Calculated properties

At the r2SCAN+rVV10 level, a film of HfB12 (100) [Fm-3m] on AlGaN2 (100) [Pmc2_1] [wurtzite (11-20)] (remark: this method failed a lab check: work of separation) shows a W_sep of 3.32 J m⁻².